First-principles data

Na2CdGeSe3S [Cm, #8] | hybrid DFT (HSE06) (remark: doubtful: it includes the strain energy of another functional's geometry) | Na2CdGeSe4–Na2CdGeS4 mixing energy (I-42m endmembers as reference) 1.767 meV/atom